r2SCAN+rVV10 gives amorphous Zr-Hf-Si-O (cation ratio Zr:Hf:Si = 73:19:8) (remark: a learned potential made the glass; this method failed its lab check; its conductivities tend to be low) a Allen-Feldman thermal conductivity (600 K) of 1.11 W/(m K).
r2SCAN+rVV10 gives amorphous indium gallium tin tungsten oxide (Ga/(In+Ga+Sn+W) = 0.21, Sn/(In+Ga+Sn+W) = 0.14, W/(In+Ga+Sn+W) = 0.1) (remark: a learned potential made the glass; this method failed its lab check; its conductivities tend to be low) a Allen-Feldman thermal conductivity (100 K) of 0.420 W/(m K), a Allen-Feldman thermal conductivity (150 K) of 0.552 W/(m K), a Allen-Feldman thermal conductivity (200 K) of 0.642 W/(m K), a Allen-Feldman thermal conductivity (250 K) of 0.705 W/(m K), a Allen-Feldman thermal conductivity (400 K) of 0.805 W/(m K) and a Allen-Feldman thermal conductivity (500 K) of 0.835 W/(m K).
r2SCAN+rVV10 gives amorphous indium zinc aluminum oxide (In0.81Zn0.12Al0.07O1.44) (remark: a learned potential made the glass; this method failed its lab check; its conductivities tend to be low) a Allen-Feldman thermal conductivity (100 K) of 0.446 W/(m K), a Allen-Feldman thermal conductivity (150 K) of 0.582 W/(m K), a Allen-Feldman thermal conductivity (200 K) of 0.676 W/(m K), a Allen-Feldman thermal conductivity (250 K) of 0.739 W/(m K), a Allen-Feldman thermal conductivity (400 K) of 0.834 W/(m K) and a Allen-Feldman thermal conductivity (500 K) of 0.862 W/(m K).
r2SCAN+rVV10 gives amorphous As-Se-Te (36 at.% Se and 26 at.% Te, balance As) (remark: a learned potential made the glass; this method failed its lab check; its conductivities tend to be low) a Allen-Feldman thermal conductivity (600 K) of 0.134 W/(m K).